First-principles data

Q: What does r2SCAN on HSE06 geometries give for N replacing O in A-La2O3 (charge 0, spin 1/2, on the O site with 6 La at a mean 2.73 Å, about D3d symmetry, nucleus: O with 4 La at 2.37 to 2.43 Å, 3.14 Å from the atom with the most spin, mean of 6 alike) (remark: in a test radical the isotropic part was over 25% off the all-electron value)?
A: The isotropic hyperfine parameter a for ¹⁷O is -1.03 MHz and the anisotropic ¹⁷O hyperfine coupling constant b (A∥ = a + 2b) is -1.36 MHz.

Q: What does HSE06 give for Cu replacing Zr in monoclinic ZrO2 (P21/c, No. 14) (remark: less sure for a partly filled d or f shell; the host's gap may be too narrow; this method missed its lab check)?
A: The (−1/+1) thermodynamic transition level above the valence band edge is 1.18 eV, the (−1/+1) thermodynamic transition level below the conduction band edge is 4.09 eV, the (−2/−1) thermodynamic transition level above the valence band edge is 1.39 eV, the (−2/−1) thermodynamic transition level below the conduction band edge is 3.87 eV, the (−3/−2) thermodynamic transition level above the valence band edge is 4.16 eV and the (−3/−2) thermodynamic transition level below the conduction band edge is 1.11 eV.

Task: estimate the r2SCAN+rVV10 result for bare m-HfO2(001) + 8.5 HBr(ads)/nm² in a rearranged geometry (surface area of 1.05 nm² per cell) (remark: a rebuilt layer, which a real surface needn't reach).
Answer: number of severed backbonds in the slab cell 4

Task: estimate the PBEsol result for interstitial B at a Σ11 (113)[1-10] symmetric tilt grain boundary in C1-structured CoSi2 (solute concentration at the boundary of 1 atom/0.94 nm²) (remark: not checked against measurements; the fracture surfaces are metastable).
Answer: ΔW_sep per solute atom (Rice-Wang), solute at the most stable site of either fracture surface, negative for embrittlement -0.36 eV

Task: estimate the LDA on r2SCAN+rVV10 geometries result for Fe_Al substitutional defect at the 180° DW on (10-10) in wz-AlN (zigzag IDB*, defect charge 0 e, 1 defect/93 Å² of domain wall) (remark: not checked against measurements).
Answer: defect-to-DW binding energy (positive means attraction) 0.030 eV and absolute difference in defect energy between the two domains 0.000 eV

Q: What does HSE06 give for Pb substitutional at the Se site of freestanding single-layer 2H-WSe2 (remark: such values missed their lab check)?
A: The (0/+1) thermodynamic transition level above the valence band edge is 0.29 eV, the (0/+1) thermodynamic transition level below the conduction band edge is 1.78 eV, the vacuum-referenced (+1/0) charge transition level is -5.18 eV, the (−1/0) thermodynamic transition level above the valence band edge is 1.40 eV, the (−1/0) thermodynamic transition level below the conduction band edge is 0.68 eV and the vacuum-referenced (0/-1) charge transition level is -4.07 eV.

Q: What does ωB97M-V//ωB97X-D3(BJ) give for gaseous AlMe(SMe) (name: (methanethiolato)(methyl)aluminium)?
A: The Al-centred 3s character of the orbital holding the additional electron in the structurally relaxed anion is 38 %, the Al-centred 3p character of the orbital holding the additional electron in the structurally relaxed anion is 32 %, the S-centred 3p character of the orbital holding the additional electron in the structurally relaxed anion is 9 %, the C-centred 2p character of the orbital holding the additional electron in the structurally relaxed anion is 8 %, the excess-electron orbital weight outside the occupied free-atom shells (relaxed anion) is 8 % and the root-mean-square orbital radius r_rms of the excess electron (relaxed anion) is 2.2 Å.

Q: What does HSE06 on r2SCAN geometries give for a Zn atom (bonded to 4 O; 3.29 Å from the defect) at interstitial H (charge +1; as a hydroxyl; nearest metals Ga at 2.3 Å, In at 2.8 Å, In at 2.9 Å, In at 3.2 Å and In at 3.3 Å) in low-density a-InGaZnO4 (ρ = 5.53 g/cm³) (remark: such values missed their lab check; a learned potential made the glass)?
A: The zinc-67 quadrupolar coupling C_Q is -23.8 MHz.

Task: estimate the HSE06+rVV10 on r2SCAN+rVV10 geometries result for one Cr atom on suspended single-layer 1H-MoTe2 with one O substituting for Te on the upper side (remark: not checked against measurements; assumes that the spin changes freely).
Answer: activation energy for penetration of the sheet from its lowest-energy site 1.70 eV

Task: estimate the r2SCAN result for Sn diffusing by the vacancy mechanism in NiSi (Pnma, No. 62) (replacing silicon, paired with a silicon vacancy, b the shortest and c the longest axis) (remark: this method missed its lab check; an upper bound).
Answer: activation energy for diffusion with a frozen-in vacancy concentration 1.15 eV

Q: What does HSE06 give for N-doped amorphous In-Ga-O (one N_O, In:Ga = 2:1) (O site, first shell in the undefected cell: 2 Ga at 1.87, 1.89 Å + 2 In at 2.41, 2.47 Å) (remark: a learned potential made the glass; not checked against measurements, and a related check on crystals missed; one site in one model)?
A: The (−1/+1) thermodynamic transition level above the valence band edge is 1.10 eV.

Q: What does ωB97X-D3(BJ) give for gaseous ZrO⁻ (doublet, anion of: zirconium monoxide)?
A: The ZPE is 0.057 eV and the harm. freq. is 922 cm⁻¹.

Task: estimate the transition-state theory on ωB97M-V//r2SCAN+rVV10 result for the reaction Ru(dmbd)(CO)3 → Ru(dmbd)(CO)2* + CO (Ru(dmbd)(CO)3 = tricarbonyl(2,3-dimethylbutadiene)ruthenium) at a full inhibitor layer of butylphosphonic acid (bound by BuPO3H2 + OH* → PC4H10O3* + H2O; 3.4 per nm²), less one molecule per cell, on amorphous SiO2 with 4.1 OH/nm² (1.45 nm² slab cell, gas phase at 10 Pa) (remark: not checked against measurements; from a constrained structure, not a true saddle; one patch of a glass that a learned potential made; the constraint may raise the top; the slab has a lower form; the true top may be higher; with estimated vibrations).
Answer: log10 of the rate constant from the adsorbed state in s⁻¹ at 250 °C -11.7

Q: What does B2GP-PLYP-D3(BJ)//ωB97X-D3(BJ) give for the gas-phase dissociative electron attachment e⁻ + Si(CH2Ph)(OMe)3 → Si(OMe)3 + CH2Ph⁻ (remark: not checked against measurements)?
A: The thermodynamic energy threshold E_thr at 0 K is 2.76 eV.

Q: What does harmonic transition-state theory on optB88-vdW//rev-vdW-DF2 give for the reaction Al(N(CH3)2)2(Me-amd)* → Al(N(CH3)2)(Me-amd)* + N(CH3)2* on Al/Ir-terminated IrAl(110) (Me-amd: N,N'-dimethylacetamidinate) (remark: the same calculation in rev-vdW-DF2 missed its lab check on barriers)?
A: The log10 of the forward rate constant in s⁻¹ at 200 °C is 5.0, the log10 of the forward rate constant in s⁻¹ at 300 °C is 6.8, the log10 of the forward rate constant in s⁻¹ at 400 °C is 8.1, the log10 of the backward rate constant in site⁻¹ s⁻¹ at 300 °C and unit coverages is 2.6 and the common logarithm of the reaction probability per molecule striking the surface from the gas at 300 °C is 0.0.

Q: What does rev-vdW-DF2 give for the reaction Al(Me-amd)* → Al* + Me-amd* on Al-terminated RuAl(100) (Me-amd: N,N'-dimethylacetamidinate) (remark: this method missed its lab check)?
A: The activation energy (Ea) relative to the adsorbed reactant state is 0.19 eV.